First-principles data

Crystal, Space group, System, Theory, Remark, Result
diamond (C), -, "substitutional Pd, +2 charge state, 1 × 10²⁰ defects per cm³, excluding phonon scattering by free carriers", r2SCAN + T-matrix and Boltzmann transport, this method missed its lab check on dopants that give free carriers, lattice thermal conductivity at room temperature with defect scattering from the mass difference only 539 W/mK; phonon thermal conductivity at room temperature with defect-induced force-constant changes but no mass difference 877 W/mK
zinc-blende CSi, -, "Na incorporated on the C sublattice, charge state +3, off-center Na, free-carrier scattering neglected", r2SCAN + T-matrix and Boltzmann transport, "this method missed its lab check on dopants that give free carriers; the defect's scattering is probably a little low; rough, as an atom is too loosely held to be harmonic", "lattice contribution to the thermal conductivity at room temperature with 1 × 10¹⁷ defects per cm³ 491 W/mK; phonon heat conductivity for 1 × 10¹⁸ defects per cubic centimetre at room temperature 452 W/mK; lattice thermal conductivity κl (300 K, 1e19 defects/cm³) 337 W/mK; lattice thermal conductivity (LTC) with 1 × 10^20 defects/cm^3 at room temperature 131 W/mK"
ZnInGaO4, R3m, "W on In's site, ordered model, charge +3, no free-carrier scattering, 1e20 defects/cm³", HSE06 (partly with r2SCAN force constants) + T-matrix and Boltzmann transport, "the same calculation in r2SCAN missed its lab check on dopants that give free carriers; the defect's scattering is probably a little low; the change in the bonds probably reaches beyond the atoms calculated; the real, disordered material conducts heat much less well", lattice thermal conductivity perpendicular to the c axis at room temperature 17.2 W/mK; phonon thermal conductivity parallel to the c-axis at room temperature 13.2 W/mK
wurtzite AlN, -, "Fe incorporated on the Al sublattice, isotropic average, +1 charge state, 4 unpaired spins, electron-phonon scattering not included", HSE06 (partly with r2SCAN force constants) + T-matrix and Boltzmann transport, the same calculation in r2SCAN missed its lab check on dopants that give free carriers; the defect's scattering is probably a little low; leaves out scattering by the defect's spin or reorientation, "lattice contribution to the thermal conductivity at room temperature with 1 × 10¹⁷ defects per cm³ 339 W/mK; phonon heat conductivity for 1 × 10¹⁸ defects per cubic centimetre at room temperature 333 W/mK; lattice thermal conductivity κl (300 K, 1e19 defects/cm³) 289 W/mK; lattice thermal conductivity (LTC) with 1 × 10^20 defects/cm^3 at room temperature 161 W/mK; lattice thermal conductivity at room temperature for a defect concentration of 1 × 10²¹ cm⁻³ 56.3 W/mK"
β-Ga2O3, C2/m, "Fe on Ga's site, octahedral Ga site, neutral, 5 unpaired electrons, 1e20 defects/cm³, averaged over directions", PBEsol (partly with r2SCAN force constants) + T-matrix and Boltzmann transport, the same calculation in r2SCAN missed its lab check; leaves out scattering by the defect's spin or reorientation; the change in the bonds probably reaches beyond the atoms calculated, lattice thermal conductivity at room temperature with defect scattering from the mass difference only 16.9 W/mK; phonon thermal conductivity at room temperature with defect-induced force-constant changes but no mass difference 16.7 W/mK
zinc-blende InP, "F-43m, No. 216", "Au incorporated on the In sublattice, -2 charge state, 1 × 10²⁰ defects per cm³, excluding phonon scattering by free carriers", PBEsol (partly with r2SCAN force constants) + T-matrix and Boltzmann transport, the same calculation in r2SCAN missed its lab check on dopants that give free carriers; the defect's scattering is probably a little low, "κL (300 K, boundary MFP 20 nm) 3.34 W/mK; κL (300 K, boundary MFP 100 nm) 6.72 W/mK; κL (300 K, boundary MFP 1000 nm) 11.9 W/mK"
MgO, Fm-3m, "Co on Mg's site, charge +1, no free-carrier scattering, 1e20 defects/cm³", r2SCAN + T-matrix and Boltzmann transport, this method missed its lab check on dopants that give free carriers; the defect's scattering is probably a little low, "κL (300 K, boundary MFP 20 nm) 18.0 W/mK; κL (300 K, boundary MFP 100 nm) 28.8 W/mK; κL (300 K, boundary MFP 1000 nm) 38.8 W/mK"
monoclinic HfO2, P21/c, "Nb on Hf's site, charge +1, no free-carrier scattering, 1e20 defects/cm³, averaged over directions", PBEsol (partly with r2SCAN force constants) + T-matrix and Boltzmann transport, the same calculation in r2SCAN missed its lab check on dopants that give free carriers; the defect's scattering is probably a little low; the host's anharmonic force constants fit less well than usual, "κL (300 K, boundary MFP 20 nm) 5.13 W/mK; κL (300 K, boundary MFP 100 nm) 8.05 W/mK; κL (300 K, boundary MFP 1000 nm) 11.2 W/mK"
alpha-Al2O3, -, "Rh incorporated on the Al sublattice, neutral defect, directionally averaged", PBEsol (partly with r2SCAN force constants) + T-matrix and Boltzmann transport, the same calculation in r2SCAN missed its lab check, "lattice contribution to the thermal conductivity at room temperature with 1 × 10¹⁷ defects per cm³ 36.5 W/mK; phonon heat conductivity for 1 × 10¹⁸ defects per cubic centimetre at room temperature 36.3 W/mK; lattice thermal conductivity κl (300 K, 1e19 defects/cm³) 35.4 W/mK; lattice thermal conductivity (LTC) with 1 × 10^20 defects/cm^3 at room temperature 29.3 W/mK; lattice thermal conductivity at room temperature for a defect concentration of 1 × 10²¹ cm⁻³ 15.8 W/mK"
zinc-blende AsGa, "F-43m, No. 216", "Ge incorporated on the As sublattice, -1 charge state, 1 × 10²⁰ defects per cm³, excluding phonon scattering by free carriers", r2SCAN + T-matrix and Boltzmann transport, this method missed its lab check on dopants that give free carriers; the defect's scattering is probably a little low; the change in the bonds probably reaches beyond the atoms calculated, "κL (300 K, boundary MFP 20 nm) 6.85 W/mK; κL (300 K, boundary MFP 100 nm) 15.4 W/mK; κL (300 K, boundary MFP 1000 nm) 29.0 W/mK"
beta-N4Si3, "P63/m, No. 176", "O incorporated on the N sublattice, N position 2c on the triad axis, defect charge +1, n_defect = 1 × 10²⁰ cm⁻³, carrier–phonon scattering omitted, orientation-averaged", r2SCAN + T-matrix and Boltzmann transport, this method missed its lab check on dopants that give free carriers; this method makes the pure crystal's conductivity far too high, lattice thermal conductivity at room temperature with defect scattering from the mass difference only 203 W/mK
cubic In2O3, -, "Mg interstitial defect, defect charge +2, carrier-phonon scattering not included", PBEsol (partly with r2SCAN force constants) + T-matrix and Boltzmann transport, the same calculation in r2SCAN missed its lab check on dopants that give free carriers; the defect's scattering is probably a little low, "lattice contribution to the thermal conductivity at room temperature with 1 × 10¹⁷ defects per cm³ 12.8 W/mK; phonon heat conductivity for 1 × 10¹⁸ defects per cubic centimetre at room temperature 12.8 W/mK; lattice thermal conductivity κl (300 K, 1e19 defects/cm³) 12.5 W/mK; lattice thermal conductivity (LTC) with 1 × 10^20 defects/cm^3 at room temperature 10.9 W/mK; lattice thermal conductivity at room temperature for a defect concentration of 1 × 10²¹ cm⁻³ 7.14 W/mK"